Computed values

Au2BaGeTe4 [I222, no. 23]
functional: DFT-PBEsol
remark: doubtful: it relaxed to a cell whose proportions differ from the given one's by over 8%; without LO-TO splitting
highest-frequency Γ mode without LO–TO splitting: 216 1/cm

SrMg2P2 [P-3m1], +2.4% uniaxial strain along [0001], other dimensions held
functional: DFT (r2SCAN)
nearest-neighbor distance averaged over all atoms: 2.714 Å
minimum first-shell distance around Mg: 2.597 Å
largest Mg–ligand distance in the first coordination shell: 2.670 Å